Computed values

Task: estimate the MPB, on r2SCAN with the gap of HSE06 result for MgAl2Si3O10 (P-1).
Answer: shortest wavelength with anomalous dispersion in a waveguide 509 nm

Q: What does MPB, on r2SCAN with the gap of HSE06 give for cubic double perovskite Sr2AlTaO6?
A: The shortest wavelength with anomalous dispersion in a waveguide is 589 nm.

Q: What does MPB, on r2SCAN with the gap of HSE06 give for Ca1 N2 Si1 (Pna21)?
A: The shortest wavelength with anomalous dispersion in a waveguide is 611 nm.

Q: What does MPB, on r2SCAN with the gap of HSE06 give for Zn2BeSi3N6 (Pna21)?
A: The shortest wavelength with anomalous dispersion in a waveguide is 508 nm.

Task: estimate the MPB, on r2SCAN with the gap of HSE06 result for AlSi4C4N (P3m1) (remark: the shortest wavelength that was tried).
Answer: shortest wavelength with anomalous dispersion in a waveguide 566 nm

Task: estimate the MPB, on r2SCAN with the gap of HSE06 result for Ge2 O6 Sn1 (P42/mnm).
Answer: shortest wavelength with anomalous dispersion in a waveguide 546 nm

Q: What does MPB, on r2SCAN with the gap of HSE06 give for Sr3Ca3HfSn5O18 (P21/m)?
A: The shortest wavelength with anomalous dispersion in a waveguide is 599 nm.

Q: What does MPB, on r2SCAN+rVV10 with the gap of HSE06 give for Al4 As3 Ga2 Sb3 (I-42d)?
A: The shortest wavelength with anomalous dispersion in a waveguide is 830 nm.

Task: estimate the MPB, on r2SCAN with the gap of HSE06 result for Ba1 La1 O6 Sc1 Ti1 (R3).
Answer: shortest wavelength with anomalous dispersion in a waveguide 603 nm

Q: What does MPB, on r2SCAN with the gap of HSE06 give for B1 O4 Ta1 (I41/a)?
A: The shortest wavelength with anomalous dispersion in a waveguide is 551 nm.